Computed values

crystal	case	functional	remark	mean energy of the lowest Ta d resonance in the majority spin channel of the conduction band relative to the VBM [eV]	onset of the lowest majority-spin Ta d-derived states in the conduction band above the VBM [eV]	top of the lowest spin-majority Ta d-derived band in the CB, measured from the VBM [eV]	occupancy of the lowest majority-spin Ta d resonance in the conduction band [%]	tantalum share of the lowest majority-spin Ta d band in the conduction band [%]
α-Ga$_2$O$_3$ (R-3c) with Ta/(Ta+Ga) = 6.25% (2.6×10²¹ cm⁻³)	periodic array of neutral dopants, at the undoped r2SCAN lattice, no spin-orbit coupling	TASK on r2SCAN geometries	not checked against measurements; dopant states pin the Fermi level, so the carrier count is an estimate	5.26	5.20	5.33	95	78
Ta-doped β-Ga$_2$O$_3$ (C2/m, 2.5% of Ga sites substituted, 9.5×10²⁰ cm⁻³)	periodic array of neutral dopants, site beside 6 O, at the undoped r2SCAN lattice, site symmetry m, no spin-orbit coupling	r2SCAN meta-GGA	not checked against measurements	3.37	3.36	3.43	100	74